With HSE06+BSE, we obtain for CsBeBrCl2 (Cc) a binding energy of the lowest direct exciton of 0.864 eV, an energy of the lowest bright exciton of 5.601 eV and a refractive index at 589 nm with excitons of 1.774.
With PBEsol, we obtain for Hg2SeTe (I-42d) (on the lattice of Cd2SeTe) (remark: without LO-TO splitting) a top optical phonon of 172 cm⁻¹.
Calculations on Ag2AlIn (R3m) with LDA yield a density of states within about 0.2 eV of the Fermi level of 0.307 states/eV per atom and a mean Fermi velocity of 11.76 10⁵ m/s.
Calculations on Ta2VN3 (Ima2) with OFR2 (remark: doubtful: it includes the strain energy of another functional's geometry) yield an energy of formation of -1.31 eV per atom.
Calculations on Hg3Zn2S4Te (R3m) with PET-MAD-S 1.6 (machine-learned potential) (remark: without LO-TO splitting) yield a top optical phonon of 324 cm⁻¹.
With r2SCAN, we obtain for La2GaGe (Fm-3m) a density of 6.541 g/cm³, a mean distance to the nearest neighbour of 3.260 Å, a lattice constant a of 7.528 Å and a mean distance from the Ga site to its 8 nearest neighbours of 3.260 Å.
Calculations on Ag3NbS2Te2 (C2) with HSE06 (remark: doubtful) yield a mean electron mass of 0.59 electron masses.
Calculations on Cu5In (C2/m) (+3% biaxial strain in the (001) plane) with PET-OMat-S (machine-learned potential) (remark: without LO-TO splitting) yield a top optical phonon of 228 cm⁻¹.
With HSE06, we obtain for Ca2ZnAuN (P4/mmm) a bulk modulus of 65 GPa.
Calculations on ZrRhPtAu (Pmmm) with LDA (remark: doubtful: it includes the strain energy of another functional's geometry) yield an energy of formation of -0.81 eV per atom.
With HSE06, we obtain for Zr2V3Mn (R-3m) a volume of 15.6 Å³ per atom.
Calculations on Y3As2Bi (P-3m1) with HSE06 yield a volume of 26.6 Å³ per atom.